Task: estimate the HSE06 on r2SCAN geometries result for an O atom (bonded to 2 In, 1 Ga and 1 Zn; 3.51 Å from the defect) at an O vacancy holding one H (charge +1; as H on metal; the missing O was bonded to 1 In, 1 Ga and 1 Zn; nearest metals Ga at 1.8 Å, Zn at 1.9 Å, In at 2.2 Å, Zn at 3.2 Å and Ga at 3.2 Å) in amorphous InGaZnO4 (cooled at 270 K/ps) (remark: such values missed their lab check; a learned potential made the glass).
Answer: quadrupole coupling C_Q of ¹⁷O -1.39 MHz